According to r2SCAN on HSE06 geometries, interstitial Ta in monoclinic HfO2 (P21/c) (charge -2, spin 1/2, about C1 symmetry, nucleus: Hf with 7 O at 2.04 to 2.28 Å, 3.5 Å from the atom with the most spin) (remark: hardly checked against measurements for such a metal; this charge is never the stable one; the orbital term is left out, and may be large; the isotropic part lacks core polarization) has a ¹⁷⁷Hf isotropic hyperfine parameter a_iso of -11.7 MHz and an axial part (A∥ − A_iso)/2 of the ¹⁷⁷Hf hyperfine tensor of -0.45 MHz.